Simulation summary

HfGe3Si2N8 (space group R3m), neutral N vacancy (next to 2 Ge, 1 Hf and 1 Si), relative to the pure elements, supercell of 28 atoms by LDA (remark: doubtful: it includes the strain energy of another functional's geometry) -> defect formation energy 3.14 eV
Ba2SrHf2O7 (space group I4/mmm), neutral Sr-on-Hf antisite, 24-atom cell, from the pure elements by HSE06 (remark: doubtful: it includes the strain energy of another functional's geometry) -> defect formation energy 10.98 eV